Crystal & Symmetry & Case & Theory & Result \\
\hline
chalcopyrite cadmium tin arsenide & - & +0.8% biaxial strain in the (110) plane & r2SCAN & elastic strain energy 1.159 meV per atom; avg. in-plane stress (+ = tension) 0.814 GPa \\
intermetallic Cu$_{3}$Sn & P6$_{3}$/mmc, no. 194 & -1% biaxial strain in the (0001) plane & PET-OMAD-S (machine-learned potential) & elastic strain energy 1.221 meV per atom; avg. in-plane stress (+ = tension) -1.413 GPa \\
NiAs-type niobium monosulfide & - & -1.5% biaxial strain in the (10-10) plane & MACE-MPA-0 (machine-learned potential) & elastic strain energy 6.701 meV per atom; avg. in-plane stress (+ = tension) -4.566 GPa \\
bismuth selenobromide & P6$_{3}$mc, no. 186 & +2.25% biaxial strain in the (0001) plane, other dimensions held & LDA & elastic strain energy 6.920 meV per atom; avg. in-plane stress (+ = tension) 1.666 GPa \\
InB$_{4}$NAs$_{4}$ & R3m, no. 160 & +2.4% biaxial strain in the (10-10) plane & MACE-MPA-0 (machine-learned potential) & elastic strain energy 11.23 meV per atom; avg. in-plane stress (+ = tension) 5.033 GPa \\
InAl$_{2}$NAs$_{2}$ & P3m1, no. 156 & -3% biaxial strain in the (0001) plane & vdW-DF3-opt2 & elastic strain energy 20.45 meV per atom; avg. in-plane stress (+ = tension) -5.339 GPa \\
CsAcSeTe & R3m, no. 160 & -2.4% uniaxial strain along [0001], other dimensions held & r2SCAN+D3(BJ)-ATM & elastic strain energy 3.534 meV per atom; applied uniaxial stress (σ > 0 for tension) -1.139 GPa \\
rutile SnO2 & P42/mnm & +3.6% shear strain between [001] and [110] & r2SCAN & elastic strain energy 4.868 meV per atom; σ$_{shear}$ 3.586 GPa \\